Computed values

DFT (PBEsol) run on KZn4P3 (R-3m) finished: elastic stiffness coefficient c33 = 80.41 GPa, elastic stiffness coefficient c44 = 25.81 GPa, isotropic Poisson ratio (VRH) = 0.243, longitudinal wave velocity of the polycrystalline aggregate = 4.906 km s⁻¹, polycrystalline shear wave velocity = 2.858 km s⁻¹, Debye characteristic temperature from elastic data = 351.0 K
HSE06 hybrid DFT run on NdSiO (C2/m) (remark: not the ground state) finished: highest spin magnetic moment among all atomic sites = 2.815 Bohr magnetons